Calculated properties

Task: estimate the r²SCAN+rVV10 result for a slab model of the orthorhombic Pca21 HfO₂ (011) surface (free-standing, 8 cation layers) (1×2 slab, polar c axis, 1 added F⁻ at the positive face and as many F on O sites at the negative face per 74 Å² cell) (remark: not checked against measurements).
Answer: ⟨M–O⟩ bond length of 4-coordinated O at the positive polar (P⁺) termination 2.18 Å and mean Bader charge qB of μ_4-O at the surface on the positive side of the polarization -1.35 e

Q: What does transition-state theory on HSE06-D3(BJ)//r²SCAN+rVV10 give for the reaction SiH2* → SiH* + H* (decomposition of an adsorbed fragment; the group's H moves to a surface Ge atom that is two bonds from its site) bridging the two atoms of one dimer (Ge and Ge) on otherwise clean Ge(001)-2×1, strained by −1.5% in its plane (2.48 nm² cell) (remark: r2SCAN+rVV10 missed its lab check on barriers)?
A: The log₁₀ of the first-order rate constant for barrier crossing at 300 °C, in s⁻¹ is 0.7, the log₁₀ of the first-order rate constant for barrier crossing at 400 °C, in s⁻¹ is 2.5 and the log₁₀ of the first-order rate constant for barrier crossing at 500 °C, in s⁻¹ is 3.9.

Task: estimate the r²SCAN + spin-orbit coupling + Boltzmann transport with a constant mean free path result for CaPdAl (Pbcm) (at the r2SCAN equilibrium geometry, lattice constants ordered c < a < b) (remark: not checked against measurements).
Answer: three-axis average of the transverse orbital MR at a field-mean free path product of 100 T nm 2.8 %, three-axis average of the transverse orbital MR at a field-mean free path product of 1000 T nm 66 %, longitudinal orbital MR (three-axis average, field × mean free path = 100 T nm) 0.59 % and longitudinal orbital MR (three-axis average, field × mean free path = 1000 T nm) 10 %

Task: estimate the r²SCAN on r²SCAN+rVV10 geometries result for an O atom (in C4H12NO3Si; bonded to C and O) of the adsorbed product of the step O-SiMe2(NMe2)* + O3 → O-SiMe2(NMeCH2-OOOH)* (earlier: SiMe2(NMe2)2 binds at O-H and loses NMe2 as HNMe2) on α-cristobalite SiO2(101) with 4.9 single silanols per nm² (coverage 0.61 per nm²) (remark: the product may have lower forms).
Answer: ground-state partial charge on O from Bader analysis -0.59 e

Q: What does HSE06 on r²SCAN geometries give for an O atom (bonded to 3 In and 1 Ga; to 2 In and 1 Ga without the defect; 3.57 Å from the defect) at an O vacancy (charge +2; the missing O was bonded to 1 In and 2 Ga; nearest metals Ga at 1.8 Å, Ga at 2.2 Å, In at 2.7 Å, Ga at 3.5 Å and Ga at 3.5 Å) in amorphous indium-gallium oxide (1:2 In:Ga) (remark: such values missed their lab check; a learned potential made the glass; includes a lasting rearrangement of the glass; the sign means little, as η is near 1)?
A: The oxygen-17 quadrupolar coupling C_Q is -2.79 MHz.

Task: estimate the HSE06-D3(BJ)//r²SCAN+rVV10 result for the reaction Sc* + 3 F* + SiI4(g) → Sc vacancy + ScF2I(g) + SiFI3(g) at a top Sc atom (originally bonded to 5 F) on (100) ScF₃ at the fivefold site (A = 1.62 nm² per surface cell) (remark: r2SCAN+rVV10 missed its lab check on which materials etch; the vacancy's form may be peculiar to r2SCAN+rVV10).
Answer: overall reaction energy per removed atom 5.54 eV

Q: What does PBEsol on r²SCAN+rVV10 geometries give for anatase-phase TiO₂ with 2 Ti replaced by Sb and 2 O replaced by N in a cell of 8 formula units (lowest-energy configuration found, zero stress, space group Pmm2, ideal anatase axes a ≤ b) (remark: not checked against measurements)?
A: The mean N Born charge Z* parallel to a is -2.71 e, the average Born effective charge of N along the b axis is -1.39 e, the average Born effective charge of N along the c axis is -2.96 e, the mean O Born charge Z* parallel to a is -3.06 e, the average Born effective charge of O along the b axis is -3.13 e and the average Born effective charge of O along the c axis is -2.76 e.

Q: What does r²SCAN+rVV10 give for Al₀.₆₇Sc₀.₃₃N (wurtzite), Y content 16.7% of cation sites ((0001) film, +3% epitaxial strain, one Al₂₄Sc₁₆Y₈N₄₈ SQS supercell)?
A: The ECN of Al is 3.9, the d_mean(Al), bond length is 1.942 Å, the ECN of Sc is 4.3, the d_mean(Sc), bond length is 2.140 Å, the ECN of Y is 4.5 and the d_mean(Y), bond length is 2.273 Å.

Q: What does LAK on r²SCAN geometries give for an O atom (bonded to 1 In, 1 Ga and 1 Zn at 1.80 to 2.11 Å) (the higher in coupling of 2 such) in amorphous 3:2:1 indium-gallium-zinc oxide (non-defective cell, melt-quench realization 2) (remark: such values missed their lab check; a learned potential made the glass)?
A: The oxygen-17 quadrupolar coupling C_Q is 4.27 MHz.

Task: estimate the r²SCAN molecular dynamics result for the recoil ejection of NH2 from the surface of β-Si₃N₄(0001) with NH₂ and NH coverages of 6.0 and 6.0 nm⁻² (5.573 eV center-of-mass recoil of NH₂ along the outward normal, with its N atom 0.86 Å below the highest atom and 1 N-Si bond to the substrate, cell area 1.50 nm², T = 0 K, one trajectory).
Answer: greatest atomic displacement in the substrate at the instant the recoiling NH₂ escapes 0.29 Å

Q: What does r²SCAN-D4//ωB97X-D3(BJ) give for gaseous CoCp(CO)(NH3) (name: ammine(carbonyl)(cyclopentadienyl)cobalt) (remark: not checked against measurements; a ground state's spin is unsure)?
A: The vertical ionization energy is 6.13 eV, the adiabatic IE is 5.73 eV and the adiabatic electron affinity (optimised anion fragmented but still loosely held together) is 0.80 eV.

Task: estimate the harmonic transition-state theory on rev-vdW-DF2 result for TiBr₄* → TiBr₃* + Br* on the Al-terminated Al₃Ti(110) surface (remark: this method missed its lab check on barriers; no saddle was found on the path).
Answer: log10 of the reactive uptake coefficient per gas-surface collision at T = 300 °C 0.0

Task: estimate the r2SCAN result for molybdenum disilicide (I4/mmm) (C11b structure, equibiaxial tension in the (001) plane, out-of-plane stress relaxed).
Answer: in-plane normal stress in the [100] direction at the highest stress (tensile positive, compressive negative) 34.2 GPa, normal stress σ acting in the plane at 90° to [100], at the highest point of the stress-strain curve (σ > 0 in tension) 34.2 GPa, min. Si-Si distance at max. stress (neighbors defined at zero strain) 2.44 Å, length of the longest original Si–Si bond at the stress maximum 2.90 Å, shortest Mo–Si bond length at peak stress among bonds present in the unstrained crystal 2.54 Å and longest Mo-Si distance at maximum stress among pairs that are neighbours in the undeformed lattice 2.86 Å

Task: estimate the RPBE//rev-vdW-DF2 result for the reaction Rh(Me-amd)(CO)2* → Rh(CH3NC(CH3)NCH2)(CO)2* + H* on Al/Rh-terminated RhAl(110) (Me-amd: N,N'-dimethylacetamidinate).
Answer: activation barrier relative to the adsorbed reactant 0.77 eV and energy of the activated complex relative to the reactant in the gas phase -0.23 eV

Q: What does ωB97M-V/SMD//B3LYP-D4 give for the aqueous-phase reaction of OH⁻ with GeH(GeH₃)(OH)-GeH₃ (Ge cluster model) that breaks the Ge-Ge bond (microsolvated by 3 extra waters, 1 mol/L etchant, associative route) (remark: this method missed its lab check)?
A: The electronic energy of the entrance-channel complex relative to the separated-reactant asymptote is -50.3 kJ/mol, the TS1 electronic energy relative to infinitely separated reactants (Ge-O bond forming, H transferring) is -19.3 kJ/mol, the relative electronic energy of the first intermediate (adduct, separated reactants = 0) is -36.2 kJ/mol, the electronic energy of the second transition state (Ge–Ge bond breaking) with respect to the isolated reactants is -1.5 kJ/mol, the electronic energy of the post-cleavage intermediate Int2 (new ligand on the central atom) relative to the separated-reactant asymptote is -19.0 kJ/mol and the ΔEel of the H-transfer transition state TS3 vs. separated reactants is 29.2 kJ/mol.

Task: estimate the rev-vdW-DF2 result for surface-bound Cl atom on Si-terminated NiSi₂(111).
Answer: zero-point energy change on adsorption (ΔZPE) 0.03 eV, Bader charge on the adsorbate (net) -0.72 e, change in work function due to adsorption of one adsorbate per 1.15 nm² 0.21 eV and highest unscaled harmonic adsorbate frequency ω_max 313 cm⁻¹